DFT results

Compound; Theory; Result
SrTa2O6(100) [Pnma]/BiAlO3(11-20) [R3c]; r2SCAN+rVV10; shortest interatomic distance across the interface 1.86 Å
NbGe2/GaAs(110) Schottky contact; DFT (r2SCAN); γ_int 1.09 J m-2